Computed values

interstitial H in amorphous In-Zn oxide (In:Zn = 2:1), 168-atom sample no. 7, Fermi level at the conduction band minimum, against ½H2 | HSE06 (relaxed in HSE06) (remark: a learned potential made the glass; the activation energy is too high, to judge by measurements) | E_f + Em (lowest formation energy, long-range migration barrier), q = +1 -0.10 eV
clean monoclinic HfO₂(001), ordered monolayer of the carboxylic acid C13H23F3O2 (R-COOH → RCOO* + H*, R = 12,12,12-trifluorododecyl, H* on a surface anion), coverage 3.79 molecules nm⁻², 1 per surface cell | BEEF-vdW on rev-vdW-DF2 geometries (remark: not checked against measurements; the surface may rebuild to a lower form; includes a rearrangement of the surface) | monolayer formation energy per molecule from the uncoated substrate and the vapor (negative values favorable) -2.60 eV